First-principles data

## second intermediate in the aqueous cleavage of the Si-O bond of Si(CH3)(OH)2-OH (a cluster model of a low-k organosilicate) by HF with H3O⁺, 3 further explicit waters, etchant at 1 mol/L, its parts already together, associative path; at this point: adduct
B3LYP-D4/C-PCM results
Si-O distance (bond to the leaving group): 1.972 Å
Si-F distance (new bond): 1.707 Å
angle between the new bond and the bond to the leaving group: 175 degrees

## the fourth transition state in the aqueous cleavage of the Si-O bond of Si(OSiH3)2(NH2)-OSiH3 (a cluster model of silicon oxynitride) by H3PO4, 3 further explicit waters, etchant at 1 mol/L, associative path; at this point: Si-O breaks
B3LYP-D4/C-PCM results
Si-O distance (bond to the leaving group): 2.958 Å
magnitude of the imaginary frequency: 50 cm-1

## transition state in the aqueous cleavage of the Si-O bond of Si(CH3)3-OSi(OH)3 (a cluster model of a silylated oxide or low-k film) by two HF, 3 further explicit waters, etchant at 1 mol/L, its parts already together, direct path with no adduct; at this point: Si-F forms, Si-O breaks and 5 H transfers
B3LYP-D4/C-PCM results
Si-O distance (bond to the leaving group): 2.059 Å
magnitude of the imaginary frequency: 155 cm-1
Si-F distance (forming bond): 1.851 Å
angle between the forming bond and the bond to the leaving group: 177 degrees

## intermediate of the gas-phase reaction Al(CH3CH(CH3)O)(CH3)2 + Si(OCH3)(OSiH3)3 → Al(CH3O)(CH3)2 + Si(OSiH3)3(OCH(CH3)2), singlet, with both the old and the new bonds; second reactant: a molecular model of a methoxy group; surface modeled: silica
ωB97X-D3(BJ) results
Si-O distance (bond that the reaction forms): 1.74 Å
Si-O Mayer bond order (bond that the reaction forms): 0.80

## the fourth transition state in the aqueous cleavage of the Si-O bond of SiF3-OB(OH)2 (a cluster model of borosilicate glass) by HF2⁻, 3 further explicit waters, etchant at 1 mol/L, associative path; at this point: Si-O breaks and H transfer
B3LYP-D4/C-PCM results
Si-O distance (bond to the leaving group): 2.823 Å
magnitude of the imaginary frequency: 63 cm-1

## the gas-phase reaction Si(OCH3)3(CH2CH2CH3) + Si(NH2)4 → Si(NH2)3(NHSi(OCH3)2(CH2CH2CH3)) + CH3OH, second reactant: a molecular model of an amino group; surface modeled: silicon nitride
ωB97X-D3(BJ) results
Si-O distance (reacting bond in the first reactant): 1.64 Å
Si-O Mayer bond order (reacting bond in the first reactant): 1.21
Hirshfeld charge on the Si in the first reactant: 0.51 e
H-N distance (reacting bond in the second reactant): 1.01 Å
H-N Mayer bond order (reacting bond in the second reactant): 0.95

## the second transition state in the aqueous cleavage of the Si-O bond of SiF3-OSiF3 (a cluster model of SiO2) by acid hydrolysis with H3O⁺, 3 further explicit waters, etchant at 1 mol/L, associative path; at this point: H transfer
B3LYP-D4/C-PCM results
Si-O distance (bond to the leaving group): 1.647 Å
magnitude of the imaginary frequency: 512 cm-1

## third transition state in the aqueous cleavage of the Si-O bond of Si(OSiH3)2(CH3)-OSiH3 (a cluster model of a low-k organosilicate) by water (helped by H2PO4⁻), 3 further explicit waters, etchant at 1 mol/L, associative path; at this point: Si-O breaks and H transfer
B3LYP-D4/C-PCM results
Si-O distance (bond to the leaving group): 2.008 Å
magnitude of the imaginary frequency: 645 cm-1

## third transition state in the aqueous cleavage of the Si-O bond of SiF3-OSi(CH3)3 (a cluster model of a silylated oxide or low-k film) by H3PO4, 3 further explicit waters, etchant at 1 mol/L, associative path; at this point: H transfer
B3LYP-D4/C-PCM results
Si-O distance (bond to the leaving group): 1.770 Å
magnitude of the imaginary frequency: 530 cm-1

## second transition state in the aqueous cleavage of the Si-O bond of Si(OH)3-OSi(OH)3 (a cluster model of SiO2) by H2O2 (keeping its O-O bond), 3 further explicit waters, etchant at 1 mol/L, associative path; at this point: H transfer
B3LYP-D4/C-PCM results
Si-O distance (bond to the leaving group): 1.865 Å
magnitude of the imaginary frequency: 579 cm-1

## intermediate in the aqueous cleavage of the Si-O bond of Si(OH)2-O in the ring Si(OH)2O(SiH2O)2 (a cluster model of strained SiO2) by OH⁻, 3 further explicit waters, etchant at 1 mol/L, associative path; at this point: adduct
B3LYP-D4/C-PCM results
Si-O distance (bond to the leaving group): 1.690 Å

## first transition state in the aqueous cleavage of the Si-O bond of Si(NHSiH3)(OSiH3)(OH)-OSiH3 (a cluster model of silicon oxynitride) by HF with H3O⁺, 3 further explicit waters, etchant at 1 mol/L, its parts already together, associative path; at this point: Si-F forms and H transfer
B3LYP-D4/C-PCM results
Si-O distance (bond to the leaving group): 1.608 Å
magnitude of the imaginary frequency: 151 cm-1
Si-F distance (forming bond): 2.495 Å
angle between the forming bond and the bond to the leaving group: 80 degrees

## the second transition state in the aqueous cleavage of the Si-O bond of Si(CH3)3-OSiH3 (a cluster model of a low-k organosilicate) by HF, 3 further explicit waters, etchant at 1 mol/L, associative path; at this point: Si-O breaks and 2 H transfers
B3LYP-D4/C-PCM results
Si-O distance (bond to the leaving group): 1.902 Å
magnitude of the imaginary frequency: 448 cm-1

## the first transition state in the aqueous cleavage of the Si-O bond of Si(CH3)2F-OSiH3 (a cluster model of a low-k organosilicate) by H3PO4, 3 further explicit waters, etchant at 1 mol/L, associative path; at this point: Si-O forms
B3LYP-D4/C-PCM results
Si-O distance (bond to the leaving group): 1.700 Å
magnitude of the imaginary frequency: 67 cm-1
Si-O distance (forming bond): 2.269 Å
angle between the forming bond and the bond to the leaving group: 83 degrees

## fourth intermediate in the aqueous cleavage of the Si-O bond of Si(OSiH3)2(OH)-OH (a cluster model of SiO2) by HF with H3O⁺, 3 further explicit waters, etchant at 1 mol/L, its parts already together, associative path; at this point: adduct
B3LYP-D4/C-PCM results
Si-O distance (bond to the leaving group): 1.883 Å
Si-F distance (new bond): 1.705 Å
angle between the new bond and the bond to the leaving group: 179 degrees

## transition state in the aqueous cleavage of the Si-O bond of Si(CH3)3-OSiH3 (a cluster model of a low-k organosilicate) by H2F3⁻, 3 further explicit waters, etchant at 1 mol/L, direct path with no adduct; at this point: Si-F forms, Si-O breaks and 2 H transfers
B3LYP-D4/C-PCM results
Si-O distance (bond to the leaving group): 1.882 Å
magnitude of the imaginary frequency: 168 cm-1
Si-F distance (forming bond): 2.078 Å
angle between the forming bond and the bond to the leaving group: 178 degrees

## intermediate in the aqueous cleavage of the Si-O bond of Si(OH)3-OCH3 (a cluster model of deposited SiO2) by acid hydrolysis with H3O⁺, 3 further explicit waters, etchant at 1 mol/L, associative path; at this point: adduct
B3LYP-D4/C-PCM results
Si-O distance (bond to the leaving group): 1.933 Å

## fourth transition state in the aqueous cleavage of the Si-O bond of Si(OH)F2-OSi(OH)3 (a cluster model of SiO2) by HF2⁻, 3 further explicit waters, etchant at 1 mol/L, associative path; at this point: Si-O breaks
B3LYP-D4/C-PCM results
Si-O distance (bond to the leaving group): 2.560 Å
magnitude of the imaginary frequency: 37 cm-1

## second transition state in the aqueous cleavage of the Si-O bond of Si(CH=CH2)(OH)2-OSiH3 (a cluster model of a low-k film or a silane's monolayer) by HF, 3 further explicit waters, etchant at 1 mol/L, associative path; at this point: H transfer
B3LYP-D4/C-PCM results
Si-O distance (bond to the leaving group): 1.862 Å
magnitude of the imaginary frequency: 532 cm-1

## second transition state of Si-O bond rupture in the wet etching of SiO2 by aqueous OH⁻ (cluster model Si(OSiH3)(OH)F-OSiH3), 3 further explicit waters, etchant at 1 mol/L, associative path; at this point: Si-O breaks
B3LYP-D4/C-PCM results
Si-O distance (bond to the leaving group): 2.357 Å
magnitude of the imaginary frequency: 178 cm-1

## second transition state in the aqueous cleavage of the Si-O bond of Si(OSi(OH)3)2(OH)-OSi(OH)3 (a cluster model of SiO2) by HF2⁻, 3 further explicit waters, etchant at 1 mol/L, associative path; at this point: Si-O breaks and H transfer
B3LYP-D4/C-PCM results
Si-O distance (bond to the leaving group): 1.915 Å
magnitude of the imaginary frequency: 628 cm-1

## first transition state in the aqueous cleavage of the Si-O bond of Si(OSi(OH)3)2F-OSi(OH)3 (a cluster model of SiO2) by water (helped by H3PO4), 3 further explicit waters, etchant at 1 mol/L, associative path; at this point: Si-O forms
B3LYP-D4/C-PCM results
Si-O distance (bond to the leaving group): 1.625 Å
magnitude of the imaginary frequency: 109 cm-1
Si-O distance (forming bond): 2.229 Å
angle between the forming bond and the bond to the leaving group: 80 degrees

## intermediate in the aqueous cleavage of the Si-O bond of SiH2(OH)-OSiH3 (a cluster model of hydrogen silsesquioxane) by OH⁻, 3 further explicit waters, etchant at 1 mol/L, associative path; at this point: adduct
B3LYP-D4/C-PCM results
Si-O distance (bond to the leaving group): 1.841 Å

## second transition state in the aqueous cleavage of the Si-O bond of SiF2-O in the ring SiF2O(SiH2O)4 (a cluster model of SiO2) by H3PO4, 3 further explicit waters, etchant at 1 mol/L, associative path; at this point: H transfer
B3LYP-D4/C-PCM results
Si-O distance (bond to the leaving group): 1.826 Å
magnitude of the imaginary frequency: 600 cm-1

## the reactant complex of the gas-phase reaction Si(CH3)3(OCH3) + Si(NH2)(OSiH3)3 → Si(CH3)3(NH2) + Si(OCH3)(OSiH3)3, singlet; second reactant: a molecular model of an amino group on oxide; surface modeled: silicon oxynitride
ωB97X-D3(BJ) results
Si-O distance (bond that the reaction breaks): 1.67 Å
Si-O Mayer bond order (bond that the reaction breaks): 1.00
Si-N distance (bond that the reaction breaks): 1.69 Å
Si-N Mayer bond order (bond that the reaction breaks): 1.31
Si-N distance (bond that the reaction forms): 4.14 Å
Si-N Mayer bond order (bond that the reaction forms): 0.00

## the third intermediate in the aqueous cleavage of the Si-O bond of SiF3-OSi(OH)2F (a cluster model of SiO2) by HF, 3 further explicit waters, etchant at 1 mol/L, associative path; at this point: adduct
B3LYP-D4/C-PCM results
Si-O distance (bond to the leaving group): 1.909 Å

## the second transition state in the aqueous cleavage of the Si-O bond of Si(NH2)2(OH)-OSiH3 (a cluster model of silicon oxynitride) by water, 3 further explicit waters, in pure water, associative path; at this point: H transfer
B3LYP-D4/C-PCM results
Si-O distance (bond to the leaving group): 1.671 Å
magnitude of the imaginary frequency: 919 cm-1

## the third intermediate in the aqueous cleavage of the Si-O bond of Si(OSiH3)2(OH)-OSiH3 (a cluster model of SiO2) by water (helped by F⁻), 3 further explicit waters, etchant at 1 mol/L, associative path; at this point: adduct
B3LYP-D4/C-PCM results
Si-O distance (bond to the leaving group): 1.984 Å

## second transition state in the aqueous cleavage of the Si-O bond of Si(OSiH3)F2-OSiH3 (a cluster model of SiO2) by HF with H3PO4, 3 further explicit waters, etchant at 1 mol/L, its parts already together, associative path; at this point: H transfer
B3LYP-D4/C-PCM results
Si-O distance (bond to the leaving group): 1.824 Å
magnitude of the imaginary frequency: 385 cm-1

## the first intermediate in the aqueous cleavage of the Si-O bond of Si(OSiH3)(OH)2-OSiH3 (a cluster model of SiO2) by HF2⁻ with NH4⁺, 3 further explicit waters, etchant at 1 mol/L, its parts already together, associative path; at this point: adduct
B3LYP-D4/C-PCM results
Si-O distance (bond to the leaving group): 1.662 Å
Si-F distance (new bond): 1.800 Å
angle between the new bond and the bond to the leaving group: 89 degrees

## intermediate in the aqueous cleavage of the Si-O bond of SiF-O at a corner of the cube Si8O12, whose other corners bear H (a cluster model of SiO2) by H3PO4, 3 further explicit waters, etchant at 1 mol/L, associative path; at this point: adduct
B3LYP-D4/C-PCM results
Si-O distance (bond to the leaving group): 1.670 Å

## third intermediate in the aqueous cleavage of the Si-O bond of Si(OSiH3)F2-OSiH3 (a cluster model of SiO2) by HF2⁻, 3 further explicit waters, etchant at 1 mol/L, associative path; at this point: adduct
B3LYP-D4/C-PCM results
Si-O distance (bond to the leaving group): 1.925 Å